MgO (magnesium monoxide), palladium at the magnesium position (Pd(Mg)), charge 0, spin 1, about Oh symmetry, nucleus: Pd with 6 O at 2.20 Å, part of the defect and with the most spin; r2SCAN on HSE06 geometries (remark: transition-metal guests' couplings missed their lab check; the orbital term is left out, and may be large); ¹⁰⁵Pd axial hyperfine constant b (with A∥ = a + 2b) 0.00 MHz